Simulation summary

ZrSn2GeO8 in I-4 / MACE-MPA-0 (machine-learned potential) / enthalpy of formation -2.14 eV atom⁻¹
wurtzite Si₀.₅Ge₀.₅ in P6₃mc, no. 186 / rev-vdW-DF2 / enthalpy of formation 0.06 eV atom⁻¹
In1 Sb1 Te3 in R3m, no. 160, two-dimensional crystal, number of layers: 1 / PET-OMat-S (machine-learned potential) (remark: doubtful: it includes the strain energy of another functional's geometry) / enthalpy of formation -0.19 eV atom⁻¹
As1 O6 Pb1 Sb1 in P312, no. 149 / PBE / enthalpy of formation -1.35 eV atom⁻¹
scotlandite (PbSO₃) / PBEsol / enthalpy of formation -1.34 eV atom⁻¹ [observed: PbSO3 (phase not stated): formation enthalpy -669.9 kJ/mol (298 K)]
intermetallic VMoCo₃Ni in C2, no. 5 / PBE / enthalpy of formation -0.05 eV atom⁻¹
ordered SnS₁.₄Se₀.₆ in Cm, no. 8 / PET-OMAD-S+D3(BJ) (machine-learned potential) / enthalpy of formation -0.52 eV atom⁻¹
titanium vanadium oxide TiVO₄ in Pmc2₁, no. 26 / PBE / enthalpy of formation -2.72 eV atom⁻¹